{"formula": "alpha-ZrNI", "sg": "Pmmn", "case": "sheet, 1 layer", "xc": "PBE+D3(BJ)", "electron affinity [eV]": 4.5}
{"formula": "SnGe3", "sg": "R3m", "case": "(11-20) surface, 8.5 Å film, hydrogen-capped", "xc": "PBE", "electron affinity [eV]": 3.9}